DFT results

[r²SCAN on HSE06 geometries] corundum (Al₂O₃), defect pair of H in an interstitial position and an O interstitial, charge 0, spin 1/2, about C1 symmetry, nucleus: Al with 6 O at 1.82 to 2.04 Å, 2.31 Å from the atom with the most spin (remark: this charge is never the stable one; the isotropic part lacks core polarization): isotropic ²⁷Al hyperfine coupling a = -10.9 MHz, axial ²⁷Al hyperfine coupling b (A∥ = a + 2b) = 0.75 MHz
[HSE06] AlN, substitutional As impurity at the N site, charge +3, spin 1/2, about C1 symmetry, nucleus: Al with 3 N at 1.83 to 1.87 Å and 1 As at 2.28 Å, 2.28 Å from the atom with the most spin (remark: the isotropic part lacks core polarization): isotropic ²⁷Al hyperfine coupling a = -14.3 MHz, axial ²⁷Al hyperfine coupling b (A∥ = a + 2b) = 0.13 MHz